DFT results

Sr5Co5In (P-6m2) was studied in PBE, where its largest on-site spin moment equals 1.590 μB.
Sc5B2N7 (R3m) was studied in PBEsol, where its formation energy equals -1.11 eV atom⁻¹.
α-Ta (at 2 GPa) was studied in EAM (force field), where its incompressibility equals 201 GPa. Experiment gives Ta (bcc, Im-3m) at ambient pressure a bulk modulus of 200 GPa.
Within PBEsol, Ta₂As₃ (#62) is found to have an electronic density of states near the Fermi level (within about 0.4 eV) of 0.481 states/eV per atom.
CoNi₃B₂ (#5) (-3.6% biaxial strain in the (100) plane, other dimensions held) was studied in MACE-MPA-0 (machine-learned potential), where its elastic strain energy equals 44.84 meV atom⁻¹ and its ⟨σ∥⟩ (tension positive) equals -24.99 GPa.
PbSnNF (Amm2) was studied in LDA, where its atomic volume equals 17.9 Å^3/atom.
Within PBEsol, TaVS₅ (#6) is found to have an electronic density of states near the Fermi level (within about 0.2 eV) of 0.493 states/eV per atom.
cubic SrVO3 (Pm-3m) (-1.2% biaxial strain in the (110) plane) was studied in SevenNet-0 (machine-learned potential), where its elastic strain energy equals 1.805 meV atom⁻¹ and its ⟨σ∥⟩ (tension positive) equals -2.086 GPa.
Ta₃NbC₄ (#139) was studied in PBEsol, where its electronic density of states near the Fermi level (within about 0.2 eV) equals 0.317 states/eV per atom.
Within PBE, TaVSe₅ (#107) (at 1.5 GPa) is found to have a magnetic moment per atom of 0.05 μ_B/atom.
TlAu3O2 (P-3m1) was studied in MACE-MPA-0 (machine-learned potential) (remark: doubtful: it relaxed to a cell whose proportions differ from the given one's by over 8%), where its arithmetic mean of the Voigt and Reuss shear moduli equals 4.88 GPa, its Young's modulus (Voigt–Reuss–Hill average) equals 13.23 GPa, its single-crystal elastic constant C11 equals 31.99 GPa, its single-crystal elastic constant C12 equals 19.46 GPa, its single-crystal elastic constant C13 equals 10.89 GPa and its single-crystal elastic constant C33 equals 12.97 GPa.
Within SevenNet-0 (machine-learned potential), Zn3Al2Ge3N8 (Cmm2) (at 5 GPa) is found to have an atomic volume of 11.4 Å^3/atom.
Within PET-OMat-S (machine-learned potential), HfMoN₂ (#164) is found to have an arithmetic mean of the Voigt and Reuss shear moduli of 155.3 GPa, a Young's modulus (Voigt–Reuss–Hill average) of 391.8 GPa, a single-crystal elastic constant C11 of 410.9 GPa, a single-crystal elastic constant C12 of 115.6 GPa, a single-crystal elastic constant C13 of 236.0 GPa and a single-crystal elastic constant C33 of 576.7 GPa.
ZrTiSe₄ (#10) (+1.5% biaxial strain in the (100) plane, other dimensions held) was studied in PBEsol, where its electronic density of states near the Fermi level (within about 0.2 eV) equals 0.145 states/eV per atom.
Al₆P₂As₃Sb (#8) (+1.6% uniaxial strain along [001], other dimensions held) was studied in GFN1-xTB (tight binding), where its lowest Γ-point phonon frequency excluding acoustic modes (imaginary reported as negative) equals 50.24 1/cm.
InGaN₂ (#160) (-0.5% uniaxial strain along [0001]) was studied in PBEsol, where its atomic volume equals 13.4 Å^3/atom.
Within PBEsol, Co₂GeSi (#4) (+0.75% shear strain between [010] and [001]) is found to have a mean nearest-neighbour distance of 2.320 Å, a shortest Ge–neighbor distance in the first coordination shell of 2.341 Å and a longest Ge–neighbour distance in the first coordination sphere of 2.813 Å.
ZnI₂ (#137) was studied in LDA, where its single-crystal elastic constant C33 equals 19.61 GPa, its single-crystal elastic constant C44 equals 8.72 GPa and its isotropic Poisson ratio (VRH) equals 0.283.
InGaAl₈Sb₁₀ (#8) was studied in PET-MAD-S 1.6 (machine-learned potential), where its incompressibility equals 50 GPa.
Within SevenNet-0 (machine-learned potential), Pd2Ni6Ge7Si (Pm) (-1% biaxial strain in the (001) plane) is found to have an elastic strain energy of 1.020 meV atom⁻¹ and a ⟨σ∥⟩ (tension positive) of -1.142 GPa.
MoGeSi (#107) was studied in PBEsol, where its atomic volume equals 14.4 Å^3/atom.
CsKH₆SnO₆ (#146) was studied in PBE (remark: doubtful), where its reciprocal of the direction-averaged inverse hole effective mass equals 3.724 m₀.
Within WC, RbOs₂O₆ beta-pyrochlore (+1% biaxial strain in the (001) plane) is found to have an electronic density of states near the Fermi level (within about 0.4 eV) of 0.599 states/eV per atom.
Within PBE, B1 LaP (+1.2% biaxial strain in the (001) plane) is found to have a calculated bandgap of 0.00 eV.
K₂TaVO₆ (#123) was studied in PET-MAD-S 1.6 (machine-learned potential), where its arithmetic mean of the Voigt and Reuss shear moduli equals 129.5 GPa, its Young's modulus (Voigt–Reuss–Hill average) equals 315.5 GPa, its single-crystal elastic constant C11 equals 403.0 GPa, its single-crystal elastic constant C12 equals 83.34 GPa, its single-crystal elastic constant C13 equals 78.89 GPa and its single-crystal elastic constant C33 equals 392.1 GPa.
Within EAM (force field), AgCuAl (R3m) is found to have an atomic volume of 15.3 Å^3/atom.
Within HSE06, a 2D sheet of CrPSe₄ is found to have a magnetic moment per atom of 0.50 μ_B/atom.
HfZr₃C₃N (#160) (+0.8% biaxial strain in the (0001) plane) was studied in AM05, where its electronic density of states near the Fermi level (within about 0.2 eV) equals 0.163 states/eV per atom.
BiVSe4 (Cm) (at 0.5 GPa) was studied in r²SCAN+rVV10, where its electronic density of states near the Fermi level (within about 0.2 eV) equals 0.490 states/eV per atom, its DOS spin polarization near EF equals 7.38 % and its largest on-site spin moment equals 1.050 μB.
Within r2SCAN, Rb₂CrSn₃O₉ (#194) is found to have a magnetic moment per atom of 0.13 μ_B/atom.
Within PBEsol, Sn₂SiGeO₈ (#47) (+2% biaxial strain in the (001) plane) is found to have an elastic strain energy of 14.14 meV atom⁻¹ and a ⟨σ∥⟩ (tension positive) of 10.75 GPa.
Within PBEsol, Sn₂Ge₃Si₃ (#8) is found to have an atomic volume of 24.3 Å^3/atom.